Formula; Symmetry; System; Theory; Result
Al8 Fe4 Th1; I4/mmm, no. 139; +1.5% uniaxial strain along [110], other dimensions held; PBEsol; "mean nearest-neighbour (NN) spacing 2.592 Å; shortest Fe–neighbor distance in the first coordination shell 2.494 Å; maximum distance from Fe to its first-shell neighbors 2.674 Å"
Ga4 S2 Se1 Te1; -; freestanding sheet; r2SCAN; "mean nearest-neighbour (NN) spacing 2.430 Å; thickness between the outermost atoms 4.851 Å; lattice parameter a 3.767 Å; cell parameter along the b axis 6.502 Å; average distance from the Ga site to its 4 nearest neighbors 2.451 Å"
Co1 Ge3 Ni3 Si1; Pm, no. 6; +4.5% shear strain between [100] and [010]; PBEsol; "mean nearest-neighbour (NN) spacing 2.293 Å; shortest Co–neighbor distance in the first coordination shell 2.286 Å; maximum distance from Co to its first-shell neighbors 2.794 Å"
Al2 As1 Ga1 Sb2; P3m1, no. 156; -2.25% biaxial strain in the (0001) plane, other dimensions held; PBE; "mean nearest-neighbour (NN) spacing 2.551 Å; shortest As–neighbor distance in the first coordination shell 2.474 Å; maximum distance from As to its first-shell neighbors 2.531 Å"
Sc3TaO7; C2221; +2% biaxial strain in the (001) plane, other dimensions held; PBE; "mean nearest-neighbour (NN) spacing 2.036 Å; shortest Ta–neighbor distance in the first coordination shell 1.913 Å; maximum distance from Ta to its first-shell neighbors 2.076 Å"
InSbSe2Te; R3m; on the lattice of BiSbSe2Te; PBE+D3(BJ); "mean nearest-neighbour (NN) spacing 2.845 Å; average distance from the In site to its 6 nearest neighbors 2.927 Å"
Al1 Ge2 S5 Sb1; -; freestanding sheet, -0.8% biaxial strain in its plane; PBEsol; "mean nearest-neighbour (NN) spacing 2.566 Å; thickness between the outermost atoms 12.35 Å; shortest S–neighbor distance in the first coordination shell 2.365 Å; maximum distance from S to its first-shell neighbors 2.847 Å"
Cd1 Se2 Sn1; P-6m2, no. 187; on the lattice of SnHgSe2; rev-vdW-DF2; "mean nearest-neighbour (NN) spacing 2.693 Å; average distance from the Cd site to its 3 nearest neighbors 2.560 Å"
α-Zr; P63/mmc; -3.6% biaxial strain in the (0001) plane, other dimensions held; PBEsol; "mean nearest-neighbour (NN) spacing 3.070 Å; shortest Zr–neighbor distance in the first coordination shell 3.070 Å; maximum distance from Zr to its first-shell neighbors 3.114 Å"
Si6 Ta1 Ti1 V1; P2, no. 3; +3% uniaxial strain along [010], other dimensions held; r2SCAN; "mean nearest-neighbour (NN) spacing 2.569 Å; shortest Ta–neighbor distance in the first coordination shell 2.638 Å; maximum distance from Ta to its first-shell neighbors 2.724 Å"
As1 Ga4 Sb3; R3m, no. 160; +4.5% biaxial strain in the (0001) plane, other dimensions held; PBEsol; "mean nearest-neighbour (NN) spacing 2.631 Å; shortest Ga–neighbor distance in the first coordination shell 2.484 Å; maximum distance from Ga to its first-shell neighbors 2.711 Å"
Hf1 Pt2 S8 Sn1; C2/m, no. 12; on the lattice of TiSnPt2S8; PBE; "mean nearest-neighbour (NN) spacing 2.439 Å; average distance from the Hf site to its 6 nearest neighbors 2.547 Å"